DFT results

- SrPbRu2O6 [I-42m, No. 121]: PBEsol magnetic moment per atom 0.3 μ_B/atom
- FePd2Ni3 [P4mm, No. 99]: LDA magnetic moment per atom 0.9 μ_B/atom
- Co3Pt2Pd [P4/mmm, No. 123], uniaxially strained by -0.8% along [110]: PBEsol average lateral strain 0.308 %
- tetragonal tungstia [P4/ncc, No. 130], under an applied pressure of 8 GPa: PET-OMat-S (machine-learned potential) (remark: without LO-TO splitting) highest phonon wavenumber at q = 0 (without LO–TO splitting) 1050 cm⁻¹
- Ga3PSb2 [P3m1, No. 156], uniaxially strained by +3% along [11-20]: PBEsol DOS near EF (about ±0.2 eV) 0.048 states/eV per atom, elastic strain energy 5.660 meV per atom, uniaxial stress σ (positive in tension) 2.426 GPa
- Ti7NiSi8 [Pm, No. 6]: SevenNet-l3i5 (machine-learned potential) (remark: without LO-TO splitting) highest phonon wavenumber at q = 0 (without LO–TO splitting) 446 cm⁻¹
- WMoGeSi3 [P4mm], +1.2% biaxial strain in the (001) plane: LAK (remark: doubtful) DOS near EF (about ±0.4 eV) 0.099 states/eV per atom
- Ta3V3B8 [Cm], -3.6% biaxial strain in the (001) plane: PBEsol volume 9 Å^3/atom
- SnSiO4 [P2, No. 3], uniaxially strained by +3% along [100]: r2SCAN CBM effective mass 0.47 m_0
- Sb4S3SeTe2, sheet, uniaxially strained in-plane by +2.4%, normal to a shortest lattice vector, remaining dimensions unchanged: PBE+D3(BJ) (remark: doubtful) CBM depth below vacuum 4.6 eV
- γ-trisilicon tetranitride [Fd-3m, No. 227]: PET-MAD-S 1.6+D3(BJ) (machine-learned potential) bulk elastic modulus 297 GPa [experimental value: bulk modulus = 308 GPa (γ)]
- Pb2TeS [P4/mmm, No. 123]: HSE06 calculated band gap 0.6 eV